First-principles data

When the (100) surface of Si2CGe (space group Pmn21) (6.9 Å film) is calculated with DFT-PBE, the average nearest-neighbor distance is 1.990 Å, the slab thickness between the outermost nuclei is 6.317 Å and the smallest interatomic separation is 1.812 Å.